GGA-PBE predicts that SrAgSi3 in I4mm has a volumetric mass density of 4.646 g cm⁻³, an average nearest-neighbor distance of 2.696 Å, a lattice parameter a of 4.397 Å, a lattice constant c of 10.34 Å and an Ag-site bond length averaged over the 5 nearest neighbours of 2.582 Å. GGA-PBE gives BN in F-43m (+1% biaxial strain in the (001) plane) a volumetric mass density of 3.405 g cm⁻³, an average nearest-neighbor distance of 1.578 Å, a min. B–1NN distance of 1.578 Å, a maximum first-shell B–neighbour separation r_max of 1.578 Å and an ε⊥ (normal to the (001) plane) of -0.438 %. When unstrained BN (cubic, F-43m) is measured, the density is 3.48 g/cm³ (theoretical full density).